Crystal	System	Method	Remark	Isotropic ²⁷Al HFCC [MHz]	Axial part b of the aluminum-27 hyperfine interaction (A∥ = A_iso + 2b) [MHz]
sapphire (Al2O3)	defect pair of substitutional nitrogen on the oxygen site and substitutional carbon on the oxygen site, charge +1, spin 1, about C1 symmetry, nucleus: Al with 5 O at 1.84 to 2.00 Å and 1 C at 2.14 Å, 2.14 Å from the atom with the most spin	DD-PBE0 on HSE06 geometries	the ground state is unsure; the isotropic part lacks core polarization	56.8	6.53